Calculated properties

tetragonal CdS₂Sn(1 1 0) surface (P4/mmm), d_slab = 11.1 Å / DFT (PBEsol) / calculated band gap 0.00 eV
IrPtSi₂, (100)-oriented film, around 7 Å in thickness, indices relative to the ordered structure's axes, outermost Ir exchanged for Ru / optB88-vdW / calculated band gap 0.00 eV
GeSiO4 (P21/c), (001) surface, 9.4 Å film / PBE0@PBE / calculated band gap 5.15 eV
rock-salt silver chloride / HSE06@PBE / calculated band gap 2.34 eV; vs experimental value: band gap 3.2 eV (298 K)